{"compound": "MoWSi4", "space_group": "Cmmm", "method": "MACE-MPA-0 (machine-learned potential)", "volume [Å³/atom]": 14}
{"compound": "RuCo6", "space_group": "C2/m", "method": "SevenNet-0 (machine-learned potential)", "volume [Å³/atom]": 11}